DFT results

Formula & Space group & System & Method & Remark & E$_{surf}$ [J/m²] & measured \\
\hline
β-silicon nitride (0001) & P6$_{3}$/m, no. 176 & film thickness 4.4 Å & PET-MAD-S 1.6+D3(BJ) (machine-learned potential) & - & 3.34 & Si3N4 (phase not stated): mean surface energy = 1.8 J/m² (powder, clean, not oxidised) \\
AuTlSe$_{2}$ (100) & I-4m2, no. 119 & film thickness 9.2 Å & r2SCAN+rVV10 & doubtful: it includes the strain energy of another functional's geometry & 0.17 & - \\
MgHf$_{2}$O$_{5}$ (001) & Cmcm, no. 63 & film thickness 10.4 Å & r2SCAN meta-GGA & - & 1.93 & - \\
AlCu (11-20) & P-6m2, no. 187 & film thickness 13.8 Å & r2SCAN meta-GGA & doubtful: the k-mesh, or the interpolation on it, may be too coarse & 1.19 & - \\
NbW (010) & Cmmm, no. 65 & film thickness 9.0 Å & DFT (PBE) & doubtful: it includes the strain energy of another functional's geometry & 2.58 & - \\
Ni2GaAs & Pmn21 & (010) surface, 10.9 Å film & r2SCAN meta-GGA & - & 1.93 & - \\
rutile iridium dioxide (100) & - & film thickness 6.8 Å & DFT (PBE) & - & 1.93 & - \\
Pt$_{2}$S$_{2}$SeTe (010) & Cm, no. 8 & film thickness 5.6 Å & DFT-LDA & - & 1.12 & - \\
tetragonal YBa$_{2}$Cu$_{3}$O$_{6}$ (101) & P4/mmm, no. 123 & film thickness 7.4 Å & MACE-MPA-0 (machine-learned potential) & - & 0.78 & - \\
KNi$_{2}$Se$_{2}$ (101) & I4/mmm, no. 139 & film thickness 7.4 Å & DFT (PBEsol) & - & 0.42 & - \\
NaAlSi (100) & P4/nmm, no. 129 & film thickness 12.3 Å & r2SCAN meta-GGA & doubtful: it includes the strain energy of another functional's geometry & 0.68 & - \\
rock-salt barium monoxide (110) & - & film thickness 11.9 Å & DFT (PBEsol) & doubtful: it includes the strain energy of another functional's geometry & 0.73 & - \\
MgCdSe$_{2}$ (11-20) & R3m, no. 160 & film thickness 4.3 Å & MACE-MPA-0+D3(BJ) (machine-learned potential) & - & 0.47 & - \\
CrSi2-type tantalum digermanide (0001) & - & film thickness 11.2 Å & PET-OMat-S (machine-learned potential) & - & 1.48 & - \\
Al$_{2}$PAs (100) & P-4m2, no. 115 & film thickness 9.9 Å & DFT (PBE) & - & 0.80 & - \\
wurtzite gallium(III) arsenide (10-10) & - & film thickness 6.9 Å & CHGNet 0.3.0 (machine-learned potential) & - & 0.22 & GaAs (F-43m): surface energy = 0.73 J/m² (single crystal, (110) face, indentation bend fracture) \\
karrooite (magnesium dititanate) & Cmcm, no. 63 & (001) surface, film thickness 5.1 Å & DFT (PBEsol) & doubtful: it includes the strain energy of another functional's geometry & 1.39 & - \\
MgZnSSe (11-20) & P3m1, no. 156 & film thickness 8.1 Å & DFT (PBE) & - & 0.31 & - \\
Hf6C5 & C2/m & (110) surface, 9.4 Å film & r2SCAN meta-GGA & doubtful: it includes the strain energy of another functional's geometry & 2.92 & - \\
TaNbRu$_{2}$ (110) & P4/mmm, no. 123 & film thickness 6.4 Å & PET-MAD-S 1.6 (machine-learned potential) & - & 2.68 & - \\
LaAsTe (010) & Pnma, no. 62 & film thickness 6.2 Å & PBEsol+D3 & doubtful: it includes the strain energy of another functional's geometry & 1.29 & - \\
SrAl$_{2}$Si$_{2}$ (10-11) & P-3m1, no. 164 & film thickness 6.5 Å & DFT (PBEsol) & doubtful: it includes the strain energy of another functional's geometry & 1.02 & - \\
TiTa$_{2}$Si$_{6}$ (001) & C222, no. 21 & film thickness 13.1 Å & vdW-DF2 & doubtful: it includes the strain energy of another functional's geometry & 1.93 & - \\
Hg$_{4}$ZnTe$_{5}$ (11-20) & R3m, no. 160 & film thickness 6.8 Å & PET-OMat-S+D3(BJ) (machine-learned potential) & - & 0.30 & - \\